Calculations on an N atom (bonded to 2 C, and to Si of the surface) of intact adsorbed imidazole on dried amorphous SiO2 substrate with exposed, strained silicon sites and 1.4 × 10¹⁴ free OH groups per cm² (at a coverage of 0.69/nm²) with r²SCAN ΔSCF on r²SCAN+rVV10 geometries (remark: not checked against measurements; one small patch, and a learned potential made the glass; the surface is metastable, as it has a lower form) yield a core-level N 1s binding-energy shift (relative to N bonded to 2 C in gaseous imidazole) of 2.69 eV, an initial-state part of the N 1s shift (relative to N bonded to 2 C in gaseous imidazole) of 3.62 eV and a final-state (screening) part of the N 1s shift (relative to N bonded to 2 C in gaseous imidazole) of -0.93 eV.
With RPBE ΔSCF on r²SCAN+rVV10 geometries, we obtain for an N atom (bonded to 2 C and Zr, and to Ru of the surface; one of 3 alike) of intact adsorbed Zr(NMe2)4 on bare Ru(0001) surface (at a coverage of 0.99/nm²) (remark: not checked against measurements) a core-level N 1s binding-energy shift (relative to N bonded to 2 C and Zr in gaseous Zr(NMe2)4, after adding the adsorbate-free surface's work function) of 0.70 eV.
Calculations on an N atom (in C6H16NSi; bonded to 2 C and Si, and to Si of the surface) of reacted SiH3(NiPr2) (split into C6H16NSi (on Si) and H (on Si)) on clean (100) surface of silicon with p(2×2) ordering of buckled dimers (at a coverage of 0.85/nm²) with PBEsol ΔSCF on r²SCAN+rVV10 geometries (remark: not checked against measurements; other products may be lower) yield a core-level N 1s binding-energy shift (relative to N bonded to 2 C and Si in gaseous SiH3(NiPr2)) of 1.22 eV.
With PBEsol ΔSCF on r²SCAN+rVV10 geometries, we obtain for an N atom (bonded to 2 C and Sn, and to Hf of the surface) of intact adsorbed Sn(NMe2)4 on amorphous HfO2 with 6.7 OH per nm² (coverage 0.84 per nm²) (remark: not checked against measurements; one small patch, and a learned potential made the glass; at best metastable, as a reacted form is lower; a bond of the surface opens) a core-level N 1s binding-energy shift (relative to N bonded to 2 C and Sn in gaseous Sn(NMe2)4) of -0.21 eV.
With HSE06 ΔSCF on r²SCAN geometries, we obtain for the Al self-interstitial in AlN (charge -1, atom: N with 4 Al at 1.82 to 1.87 Å, 3.4 Å from the defect) (remark: such values missed their lab check) a core-level N 1s binding-energy shift (relative to the perfect crystal) of -1.03 eV.
Calculations on Ge on Si's site in β-Si3N4 (P63/m) (charge -2, atom: N with 2 Si at 1.69 Å and 1 Ge at 2.01 Å, 1.8 Å from the defect) with HSE06 ΔSCF on r²SCAN geometries (remark: such values missed their lab check) yield a core-level N 1s binding-energy shift (relative to the same site in the perfect crystal) of -2.14 eV and a core-level N 1s binding-energy shift (relative to the mean over N's sites in the perfect crystal) of -2.04 eV.
With PBEsol ΔSCF on r²SCAN+rVV10 geometries, we obtain for an N atom (in C2H6N; bonded to 2 C, and to 2 In of the surface) of the adsorbed product of the step SiMe3(NMe2) → SiMe3* + NMe2* on clean bixbyite In2O3(111) surface (at a coverage of 0.56/nm²) (remark: not checked against measurements; the product may have lower forms) a core-level N 1s binding-energy shift (relative to N bonded to 2 C and Si in gaseous SiMe3(NMe2)) of -0.77 eV.
With PBEsol ΔSCF on r²SCAN geometries, we obtain for a pair made of a Sn dopant on a Ga site and a vacancy on the Ga sublattice in GaN (charge -2, atom: N with 2 Ga at 1.87 Å and 1 Sn at 1.96 Å, 2.0 Å from the defect) (remark: such values missed their lab check) a core-level N 1s binding-energy shift (relative to the perfect crystal) of -1.59 eV.
Calculations on N on O's site next to O on N's site in Si2N2O (Cmc21) (charge -2, atom: N with 3 Si at 1.68 to 1.79 Å, 2.3 Å from the defect) with HSE06 ΔSCF on r²SCAN geometries (remark: such values missed their lab check) yield a core-level N 1s binding-energy shift (relative to the perfect crystal) of -2.30 eV.
Calculations on an N atom (bonded to 2 C and Hf, and to Ir of the surface; one of 3 alike) of intact adsorbed HfCp(NMe2)3 on bare Ir(111) surface (at a coverage of 0.98/nm²) with RPBE ΔSCF on r²SCAN+rVV10 geometries (remark: not checked against measurements) yield a core-level N 1s binding-energy shift (relative to N bonded to 2 C and Hf in gaseous HfCp(NMe2)3, after adding the adsorbate-free surface's work function) of 1.31 eV.
With PBEsol ΔSCF on r²SCAN+rVV10 geometries, we obtain for an N atom (bonded to H, C and N; donating an H bond to N) of intact adsorbed 1,2,4-triazole on clean TiN(100) surface (at a coverage of 0.86/nm²) (remark: not checked against measurements) a core-level N 1s binding-energy shift (relative to N bonded to H, C and N in gaseous triazole, after adding the adsorbate-free surface's work function) of -3.03 eV.
With r²SCAN ΔSCF on r²SCAN+rVV10 geometries, we obtain for an N atom (bonded to 3 C, and to Mo of the surface; one of 2 alike) of intact adsorbed 1,3-dimethylimidazol-2-ylidene on bare Mo(110) surface (at a coverage of 0.89/nm²) (remark: not checked against measurements) a core-level N 1s binding-energy shift (relative to N bonded to 3 C in gaseous IMe, after adding the adsorbate-free surface's work function) of -1.08 eV, an initial-state part of the N 1s shift (relative to N bonded to 3 C in gaseous IMe, after adding the adsorbate-free surface's work function) of 1.77 eV and a final-state (screening) part of the N 1s shift (relative to N bonded to 3 C in gaseous IMe, after adding the adsorbate-free surface's work function) of -2.85 eV.
With HSE06 ΔSCF, we obtain for an N atom (bonded to 1 Si at 1.84 Å and 3 Ga at 1.97 to 2.06 Å; 2.4 Å from the defect's centre; 0.3 Å into the GaN from the interface at the N face (000-1) of GaN) at interstitial H (charge -1; 2.0 Å into the GaN from the interface at the N face (000-1) of GaN) in a stack of slab of GaN with SiO2-covered polar faces (remark: atoms' shifts narrowly missed their lab check; one small model of the interface) a core-level N 1s binding-energy shift (relative to the mean line inside the GaN without the defect) of -0.52 eV.
Calculations on an N atom (bonded to 2 C and In, and to In of the surface) of intact adsorbed In(NMe2)3 on clean surface of InGaZnO4 in the amorphous phase (at a coverage of 0.86/nm²) with HSE06 ΔSCF on r²SCAN+rVV10 geometries (remark: not checked against measurements; one small patch, and a learned potential made the glass) yield a core-level N 1s binding-energy shift (relative to N bonded to 2 C and In in gaseous In(NMe2)3) of 0.96 eV.